When few-layer H-MoTe₂ (3 layers, AbA BaB AbA stacking order) (sites lettered from the bottom, anions in capitals) is calculated with r2SCAN+rVV10 (remark: not checked against measurements), the valence-band maximum (VBM) at Γ vs. vacuum above the slab is -5.005 eV, the layer 1 contribution to the VBM (layers counted from the bottom) is 20 %, the layer 2 contribution to the VBM (layers counted from the bottom) is 60 %, the layer 3 contribution to the VBM (layers counted from the bottom) is 20 %, the conduction band minimum at 0.60 of the way along Γ–K relative to the top vacuum level is -3.969 eV and the proportion of the conduction-band-edge state localised in layer 1 from the bottom is 25 %. We ran rev-vdW-DF2 on dissociation of adsorbed Ru(CH₃) into Ru* and CH₃* on Ru(0001) and found that its Ru-C bond length in the transition state (breaking bond) is 2.67 Å, its magnitude of the imaginary vibrational wavenumber at the saddle point, slab kept rigid is 147 cm-1, its Bader charge on the adsorbate in the transition state (net) is -0.25 e and its zero-point energy correction to the forward activation energy is -0.03 eV. We ran LAK + Boltzmann transport with a constant mean free path on D022 NbPd₃ (r2SCAN structure) (remark: the same calculation in r2SCAN missed its lab check) and found that its Hall carrier density at 295 K from the absolute value of the average Hall coefficient is 11.4 ×10²² cm⁻³ and its Hall mobility per nm of mean free path at 295 K is 0.410 cm2/V·s. We ran DFT-r2SCAN on Ge-site-doped SiGe (F-43m) with 3.7×10²⁰ Ga atoms per cm³ (1.56% of that sublattice) (ordered alloy, periodic array of neutral dopants, at the undoped r2SCAN lattice, no spin-orbit coupling) (remark: the same calculation in HSE06 missed its lab check) and found that its optical hole mass with EF shifted rigidly in the undoped host bands to give the same hole count is 0.298 m0 and its ħω_p (unscreened, undoped host in the RBA, equal hole density) is 1.30 eV. When an added chlorine atom in amorphous Ta₃₆Si₁₄N₅₀ (mean over cells, without zero-point energy) is calculated with RPBE on rescaled r2SCAN geometries (remark: not checked against measurements; a most stable site has a host atom moved to another place, and a lower one may have been missed; the glass itself settled at a site, which makes this unsure; leaves out a cell with no converged saddle; for H in metallic glasses such barriers are mostly above the measured ones; a learned potential made the glass), the Ea,diff is 3.94 eV. When t-Hf₀.₅Zr₀.₅O₂:Sr (P42/nmc) with 6.25% Sr on the cation sublattice and 3.12% charge-compensating V_O on the O sublattice (clamped to the polar phase's (001) plane at 0% biaxial strain, in its own lowest orientation, one quasi-random Hf15Zr15Sr2O62 cell) is calculated with r2SCAN+rVV10 (remark: not checked against measurements; the tetragonal cell is distorted, and is tetragonal only on average), the average ion-clamped dielectric constant ε∞ is 4.78. When the gas-phase reaction HfCl4 + Si(OSiH3)3 → HfCl3 + SiCl(OSiH3)3 (second reactant: a molecular model of an E′ centre, which is a threefold Si with an unpaired electron; surface modeled: silica) is calculated with transition-state theory with Eckart tunneling on r2SCAN-D4//ωB97X-D3(BJ) (remark: not checked against measurements; another of the model's groups binds in the highest saddle, which may lie too low; overstated, as the saddle lies below the reactants; strong spin-orbit coupling is left out), the log₁₀ of the rate coefficient in cm³ molecule⁻¹ s⁻¹ at 100 °C in the high-pressure limit is -14.9, the log₁₀ of the rate coefficient in cm³ molecule⁻¹ s⁻¹ at 200 °C in the high-pressure limit is -15.2, the log₁₀ of the rate coefficient in cm³ molecule⁻¹ s⁻¹ at 300 °C in the high-pressure limit is -15.3 and the log₁₀ of the rate coefficient in cm³ molecule⁻¹ s⁻¹ at 400 °C in the high-pressure limit is -15.4. We ran HSE06 on r2SCAN+rVV10 geometries on a free-standing (100) film of 6 cation layers cut from non-polar orthorhombic (Pbcn) HfO2 (indexed on a 4.9 × 5.7 × 5.2 Å cell, with 1 H2O taken up on each face per 30 Å² cell) (remark: not checked against measurements; sensitive to the arrangement of H; the k-mesh can miss a band edge) and found that its Eea relative to the bulk conduction-band edge (mean of both sides) is 1.81 eV. We ran r2SCAN+rVV10 on the etch step (*Si)2(*SiH)SiF + HF(g) + H2O(g) → (*Si)2SiF2 + *SiH2 + H2O(g) (HF breaking the Si-Si dimer bond, with H2O as the proton's relay; doped with As; As in place of a subsurface Si, two bonds from the site) on Si(100)-2×1 with the dangling bond of every dimer atom saturated by one H (1.18 nm² cell) (remark: a state is metallic, and so sensitive to the k-mesh; for very heavy doping, and the dopant's effect is uncertain by about 0.1 eV) and found that its vibrational zero-point energy of the separated products relative to that of the separated reactants is 0.04 eV. When lithium-site hafnium in rhombohedral LiNbO₃ in R3c, #161 is calculated with DFT-HSE06 (remark: spin-orbit coupling matters here, and is left out; less sure for a partly filled d or f shell; the host's gap is unsure), the triple donor level (3+/2+) above Ev is 4.32 eV and the triple donor level (3+/2+) below Ec is 0.91 eV. We ran RPBE//rev-vdW-DF2 on the elementary step cyclo[C(CH₂CH₃)CH₂CH₂CH₂CH₂]* ⟶ cyclo[C(CH₂CH₃)CH₂CH₂CH₂CH]* + H* on the Ru/Si-terminated (110) facet of RuSi in the CsCl structure (remark: not checked against measurements) and found that its reaction energy for separately adsorbed reactants and products is 0.03 eV. When the elementary step HCO* + * → CH* + O* on Mo(111) is calculated with optB88-vdW//rev-vdW-DF2 (remark: the same calculation in rev-vdW-DF2 missed its lab check), the ETS − EIS, with the adsorbed reactant as initial state is 0.43 eV. When the reaction Ru(PhEt)(Et-chd) → Ru(PhEt)* + Et-chd (Ru(PhEt)(Et-chd) = (1-ethyl-1,4-cyclohexadiene)(ethylbenzene)ruthenium) on amorphous TiO₂ with 4.1 OH per 100 Å² of surface (1.46 nm² cell) is calculated with rev-vdW-DF2//r2SCAN+rVV10 (remark: not checked against measurements; its electronic state is in doubt; may be too low, as electrons probably enter the slab's coarsely sampled conduction band; one patch of a glass that a learned potential made), the reaction energy between isolated reactants and isolated products is 0.89 eV. When an isolated pair of neutral Zn and Bi atoms (lowest electronic state found, the interaction energy over the bare nuclei's repulsion) is calculated with scalar-relativistic r2SCAN (remark: not checked against measurements; lacks spin-orbit coupling, which matters here), the screening function at an interatomic distance of 1.8 Å is 0.000301, the screening function at an interatomic distance of 2 Å is 0.000127, the screening function at an interatomic distance of 2.2 Å is 4.67e-05, the screening function at an interatomic distance of 2.4 Å is 8.05e-06, the screening function at an interatomic distance of 2.6 Å is -1.67e-05 and the screening function at an interatomic distance of 2.8 Å is -2.54e-05. We ran B3LYP-D4/C-PCM with 12 explicit outer waters on aqueous [VF2(H2O)4] (octahedral, quartet) and found that its d_avg(V–F) is 2.088 Å, its mean V–O(aqua) distance is 2.190 Å, its number of solute–H···OH₂ hydrogen bonds to the outer waters is 8 and its hydrogen-bond number NHB (donor: outer waters, acceptor: solute) is 7. When filled beta-Mn-type Mo₃Re₂C (r2SCAN structure) is calculated with DFT-HSE06, the areal ballistic conductance for transport normal to the (001) plane is 0.394 ×10¹⁵ S/m², the areal ballistic conductance for transport normal to the (110) plane is 0.368 ×10¹⁵ S/m² and the areal ballistic conductance for transport normal to the (111) plane is 0.370 ×10¹⁵ S/m². We ran LAK ΔSCF on r2SCAN geometries on a metal with a share of the trapped electrons at an O vacancy (charge 0) in amorphous mixed oxide of indium, gallium and zinc in the atomic proportions 2:1:2 (remark: not checked against measurements; a learned potential made the glass; some sites may ionize in a larger cell) and found that its mean shift in In 3d core-electron binding energy (ΔCEBE) across 12 sites where the atom is indium, measured from that element's average in the defect-free film is -0.33 eV, its lower end of the range of In 3d binding-energy shifts ΔEb at 12 In sites (zero at the In mean of the film without defects) is -0.72 eV, its ΔBE(In 3d) relative to the In mean in the defect-free film (max of 12 In sites) is -0.06 eV, its 1σ of the In 3d CLS (N = 12 sites with In as that atom) is 0.24 eV, its In 3d core-level shift (CLS) averaged over the 7 sites with 4 O as bonded neighbours and referenced to the mean In binding energy in the defect-free film is -0.26 eV and its In 3d core-level shift (CLS) averaged over the 3 sites with 5 O as bonded neighbours and referenced to the mean In binding energy in the defect-free film is -0.29 eV. We ran r2SCAN+rVV10 on the etch step *Ga + *AsH2 + HF(g) → *Ga-F + AsH3(g) (HF turning AsH2 into AsH3; once the site has reacted with 1 HF) on GaAs(110), with one OH on each top Ga and one H on each top As (1.35 nm² cell) (remark: a surface atom is also pulled from its site; the surface is metastable, as it has a lower form) and found that its d_Ga-F (new bond, product) is 1.81 Å. We ran TASK on r2SCAN+rVV10 geometries on (0001)-oriented wurtzite-type AlN between Ru(0001) electrodes at zero bias (12 cation planes thick, hcp Ru strained to fit the film, abrupt single-domain model) (remark: the same calculation in r2SCAN+rVV10 missed its lab check; sensitive to the k-mesh; includes any change in the interface's bonding) and found that its Φn(P away from electrode) − Φn(P toward electrode) is -0.14 eV. We ran r2SCAN+rVV10 on polar orthorhombic (Pca21) HfO₂ with Y on 6.25% of the cation sites and compensating vacancies on 1.56% of the O sites ((111) film at -2% biaxial strain, one quasi-random Hf30Y2O63 cell) and found that its average Bader charge per Y atom is 2.23 e, its average Bader charge per Hf atom is 2.72 e and its average Bader charge per O atom is -1.37 e. When a free pair of neutral fluorine and zinc atoms (lowest electronic state found, positive if the Zn end is positive) is calculated with scalar-relativistic r2SCAN, the dipole moment with the atoms 0.15 Å apart is -3.78 D, the dipole moment with the atoms 0.2 Å apart is -3.07 D, the dipole moment with the atoms 0.25 Å apart is -2.37 D, the dipole moment with the atoms 0.3 Å apart is 1.39 D, the dipole moment with the atoms 0.35 Å apart is 1.15 D and the dipole moment with the atoms 0.4 Å apart is 1.64 D. We ran r2SCAN with semicore states on a Ga atom (bonded to 5 O at 1.87 to 2.15 Å) in amorphous In-Ga-Zn oxide (In:Ga:Zn = 1:1:2) (defect-free, quenched sample 4) (remark: such values missed their lab check; a learned potential made the glass) and found that its ⁷¹Ga quadrupolar coupling constant C_Q is -13.7 MHz. We ran r2SCAN ΔSCF on an O atom (of a hydroxyl; neighbours Zn at 2.08 Å (which has 4 O), In at 2.22 Å (6 O), Zn at 2.26 Å (5 O); H at 0.969 Å; 0.97 Å from the defect) at interstitial H (charge -1; as a hydroxyl; nearest metals Zn at 2.4 Å, Zn at 2.5 Å, In at 2.6 Å, Zn at 3.0 Å and Ga at 3.4 Å) in amorphous InGaZnO4 (remark: a learned potential made the glass; metals trap two of the electrons, and in HSE06 such forms are almost never as stable as charge +1; without the cell's charged background, about 0.2 eV higher per unit of positive charge) and found that its ΔBE(O 1s) relative to the O mean in the defect-free film is 1.16 eV. We ran DFT-r2SCAN on interstitial H in amorphous In-Ga-Zn oxide (In:Ga:Zn = 5:1:6) (charge -1, with H bonded to Zn at 1.74 Å, Zn at 1.74 Å, Zn at 1.77 Å, and 2.51 Å from the nearest O) (remark: a learned potential made the glass; this method's wavenumbers just missed their lab check) and found that its top harmonic frequency among the H vibrations is 1329 cm-1 and its QTAIM charge of H is -0.44 e. We ran B2GP-PLYP-D3(BJ)//ωB97X-D3(BJ) on the gas-phase ion-pair formation e⁻ + SnMe(OH) → Sn(OH)⁺ + CH3⁻ + e⁻ (remark: not checked against measurements) and found that its reaction threshold energy from thermochemistry at 0 K is 9.13 eV. We ran r2SCAN+rVV10 on the tetragonal P42/nmc phase of ZrO₂ with Al (3.12% of cation sites) and Sc (3.12% of cation sites), charge-balanced by vacancies on 1.56% of the O sublattice (stress-free, one quasi-random Zr30AlScO63 cell) (remark: this method missed its lab check) and found that its energy relative to the polar orthorhombic Pca2_1 phase is 0.9 meV per formula unit. We ran RPBE on r2SCAN geometries on an extra Ir atom in amorphous W36Si14N50 (relaxed from the largest voids, mean over sites) (remark: the same calculation in r2SCAN missed its lab check; a learned potential made the glass; other atoms move most in some hops; the glass settled further at some sites; single hops understate the barrier to diffusion) and found that its lowest single-hop migration barrier is 1.22 eV and its E_sol at the saddle point of the easiest hop, referenced to bulk Ir is 1.91 eV. We ran r2SCAN+rVV10 on one Cl2 molecule in amorphous phase of Si₄O₅N₂ (at one cell's bottleneck, in a ring of 8 Si, 4 N and 4 O atoms, centred 1.91 Å from the nearest atom of the undisturbed glass, closest contact Cl to O 2.50 Å) (remark: not checked against measurements; a learned potential made the glass; for the intact gas, which may also react with the glass) and found that its activation energy of permeability (peak of the lowest-barrier path across the glass, gas-phase reference) is 4.33 eV, its diffusion barrier (highest point on the lowest-barrier path through the glass, relative to the lowest-energy site) is 4.50 eV and its ΔZPE (permeation barrier) is 0.06 eV. When the gas-phase dissociative electron attachment e⁻ + GeMe(NMe2) → GeMe⁻ + NMe2 is calculated with ωB97M-V//ωB97X-D3(BJ) (remark: not checked against measurements), the reaction threshold energy from thermochemistry at 0 K is 2.53 eV. When *CH₃CHCH → *CH₂CHCH + *H on t-WSi₂(112) (tetragonal phase, Si-terminated) is calculated with RPBE//rev-vdW-DF2 (remark: not checked against measurements), the reaction energy for separately adsorbed reactants and products is 0.08 eV. We ran DFT (LDA) on polar o-phase (Pca21) HfO₂ containing uncompensated O vacancies at a site concentration of 1.56% ((001) film at -2% biaxial strain, Hf32O63 cell, uniform polarization reversal through the tetragonal structure) (remark: not checked against measurements) and found that its polarisation switching barrier is 77.2 meV per formula unit, its energy of the polarization-reversed state with respect to the starting state, for a fixed dopant arrangement is 0.1 meV per formula unit and its ferroelectric polarization Ps along c, half of the total reversal 2P_s is 62.7 μC/cm². We ran r2SCAN + T-matrix and Boltzmann transport on aluminum-site iridium in sapphire (Al₂O₃) (neutral, 1e20 defects/cm³) (remark: this method missed its lab check) and found that its average inverse relaxation time for phonon-defect scattering at 2 THz (force-constant change ΔK only) is 0.35 ns⁻¹, its average inverse relaxation time for phonon-defect scattering at 3 THz (force-constant change ΔK only) is 1.8 ns⁻¹, its average inverse relaxation time for phonon-defect scattering at 4 THz (force-constant change ΔK only) is 5.9 ns⁻¹, its average inverse relaxation time for phonon-defect scattering at 6 THz (force-constant change ΔK only) is 28 ns⁻¹, its average inverse relaxation time for phonon-defect scattering at 8 THz (force-constant change ΔK only) is 46 ns⁻¹ and its average inverse relaxation time for phonon-defect scattering at 12 THz (force-constant change ΔK only) is 97 ns⁻¹.